Simulation summary

Zn2SnS4 (P-42m) by PET-MAD-S 1.6 (machine-learned potential) -> atomic volume 22.3 A^3/atom
(101) La2Y4Sn3O2 surface (I4/mmm), 13.7 Å thick film by r²SCAN+rVV10 -> N(E) within ~0.2 eV of EF 0.623 states/eV per atom
GeSi3 (Pmm2), neutral Ge on the Si site (next to 1 Ge and 3 Si), simulation box of 32 atoms by r²SCAN -> average displacement of first-nearest-neighbor atoms away from the defect site 0.037 Å, greatest distance moved by any host atom 0.037 Å
Ge4Sn4SeSTe6 (I4mm) by HSE06 -> calculated E_gap 0.54 eV
Cd3ZnS4 (Amm2), neutral O interstitial, 32-atom cell by HSE06 -> calculated largest eigenvalue gap in the neighborhood of the Fermi level 2.299 eV, calculated energy separation between the highest filled and lowest empty states 2.299 eV
(001) CsO4Br surface (I41/amd), 14.8 Å thick film by HSE12s (remark: doubtful: it includes the strain energy of another functional's geometry) -> E_surf 0.08 J/m2
Sn2Ge3C (Imm2) by r²SCAN -> lattice parameter a 3.931 Å, unit-cell parameter b 11.90 Å, c lattice constant 5.685 Å, crystallographic density Dx 5.836 g cm⁻³, mean nearest-neighbor separation 2.236 Å, minimum nearest-neighbour distance 1.989 Å
(101) Ca5Mg4Al surface (P4/mmm), 7.6 Å thick film by LDA -> workfunction 3.05 eV
(010) Hf2Se3 surface (P21/m), 7.3 Å thick film by HSE06 -> calculated E_gap 0.00 eV
ScNiGe (Pnma), (010) surface, 8.1 Å film by PBEsol -> E_surf 1.86 J/m2
CaNi4Sb2 (P42/mnm), (100) surface, 11.3 Å film by HSE06 -> calculated E_gap 0.00 eV
wurtzite MgS (P63mc) by HSEsol -> calculated smallest direct gap 4.381 eV
(110) Lu4Hf3O12 surface (P-1), 7.8 Å thick film by HSE06 -> calculated smallest direct gap 5.177 eV
α-HoSF by HSE06 -> net magnetic moment μ 1.33 μB/atom
VSiSb (P4/nmm), (100) surface, 5.3 Å film by LDA -> spin polarization around the Fermi energy -5.79 %, max. atomic spin moment ms 1.769 Bohr magnetons
(110) Mg3La4Co2 surface (P2/m), 9.9 Å thick film by HSE03 -> calculated E_gap 0.00 eV